Q: What does r2SCAN give for CAS2 (P-3c1, trigonal)?
A: The quadrupole coupling size (Al) is 3.54 MHz, the highest NQR line (Al) is 1.06 MHz, the field gradient Vzz (Si) is -1.17 ×10²¹ V/m² and the field gradient's asymmetry (Si) is 0.00.

Q: What does r2SCAN+rVV10 give for CsBiZnTe3 (Cmcm)?
A: The quadrupole coupling size (Bi) is 159 MHz, the highest NQR line (Bi) is 26.6 MHz, the field gradient Vzz (Zn) is -3.08 ×10²¹ V/m², the field gradient's asymmetry (Zn) is 0.48, the quadrupole coupling size (Zn) is 9.09 MHz and the highest NQR line (Zn) is 2.62 MHz.

Q: What does r2SCAN+rVV10 give for Ba2Rh3Bi4 (Fmmm)?
A: The quadrupole coupling size (Bi) is 437 MHz and the highest NQR line (Bi) is 72.6 MHz.

Task: estimate the r2SCAN+rVV10 result for Rb2Na2HgAs2 (R-3m, rhombohedral).
Answer: quadrupole coupling size (Na) 3.58 MHz, highest NQR line (Na) 1.79 MHz, field gradient Vzz (As) 13.7 ×10²¹ V/m², field gradient's asymmetry (As) 0.00, quadrupole coupling size (As) 103 MHz and highest NQR line (As) 51.5 MHz